DFT results

r2SCAN run on missing O atom with 2 F atoms added, near the boundary of amorphous HfO2 on amorphous InGa3Zn2O8, 0.1 Å into the a-HfO2 from interface 2 (remark: one site in one model; shallow levels aren't counted; includes a wider rearrangement of the stack) finished: energetically favored charge state with the Fermi level at the top of the valence band of amorphous InGa3Zn2O8 = 1 e, equilibrium defect charge in the n-type limit, EF = EC of amorphous InGa3Zn2O8 = 0.00 e